First-principles data

## underdense amorphous InGaZnO4 of density 4.75 g/cm³, O atom (bonded to 1 Ga and 2 Zn; 3.71 Å from the defect) at interstitial H (charge +1; as a hydroxyl; nearest metals Ga at 2.4 Å, Zn at 2.5 Å, Zn at 2.7 Å, Zn at 2.7 Å and Zn at 3.2 Å)
LAK on r2SCAN geometries results
remark: such values missed their lab check; a learned potential made the glass
¹⁷O quadrupolar coupling constant C_Q: 5.07 MHz